Calculations on a 2D sheet of plumbous bromide [P-3m1, #164] (3 ML) with rev-vdW-DF2 yield a mean nearest-neighbour distance of 3.058 angstrom, a z_max − z_min of the atomic positions of 16.10 angstrom and an average layer-to-layer distance of 6.353 angstrom.

With optB88-vdW, we obtain for molybdenum a density of states N(E) averaged over approximately E_F ± 0.4 eV of 0.672 states/eV per atom.